Computed values

formula	case	method	remark	log10(k_Eyring/s⁻¹) per bond at 80 °C with 1 mol/L etchant
the aqueous cleavage of the Si-Si bond of Si(SiH3)2F-SiH3 (a cluster model of silicon) by OH⁻	3 further explicit waters, etchant at 1 mol/L, associative path	r2SCAN-D4/SMD//B3LYP-D4	this method missed its lab check; the change with temperature is unreliable; rough, as its top isn't a saddle	8.7
OH⁻-mediated Si–O bond scission in the SiO₂ model cluster Si(OH)₂F-OSiH₃ in water	2 further explicit waters, etchant at 1 mol/L, associative path	DLPNO-CCSD(T)/CBS//B3LYP-D4 plus ωB97M-V/SMD solvation	this method missed its lab check; the change with temperature is unreliable	3.4
aqueous In(OH)F(H₂O)-NHIn(OH)₂(H₂O) + F⁻ reaction (In–N cleavage, InN cluster model)	3 further explicit waters, etchant at 1 mol/L, a path on which the metal first binds the new group	PBE0-D3(BJ)/SMD//B3LYP-D4	this method missed its lab check; the change with temperature is unreliable; the metal has fewer neighbors than in many solids, so may react far more easily than its film; the metal may hold too few waters; ωB97M-V's barriers on metals are below measured ones; forms with a further bridge, which can be much lower, were left out	3.6
breaking of the silicon-silicon bond in SiH(OH)₂-SiH₃ (a molecular model of silicon) by HF under aqueous conditions	3 further explicit waters, etchant at 1 mol/L, associative path	PBE0-D3(BJ)/SMD//B3LYP-D4	this method missed its lab check; the change with temperature is unreliable	1.2